Simulation summary

Task: estimate the DFT-LDA result for wurtzite Al0.75Sc0.25N with Zr on 6.25% of the cation sites and compensating vacancies on 2.08% of the cation sites ((0001) film at -3% biaxial strain, one quasi-random Al32Sc12Zr3N48 cell, single domain) (remark: the same calculation in r2SCAN+rVV10 missed its lab check).
Answer: effective thin-film piezoelectric coefficient d33,f (substrate-clamped, along the surface normal) 8.59 pm/V

Task: estimate the DFT-LDA result for polar orthorhombic (Pca21) Hf₀.₅Zr₀.₅O₂ with Ti on 6.25% of the cation sites (single-domain (001) epitaxial film at +1% in-plane biaxial strain, single Hf₁₅Zr₁₅Ti₂O₆₄ SQS, 1 ∥ long axis, 3 ∥ polarization defined relative to the fluorite phase) (remark: not checked against measurements).
Answer: effective thin-film piezoelectric coefficient d33,f (substrate-clamped, along the surface normal) -6.01 pm/V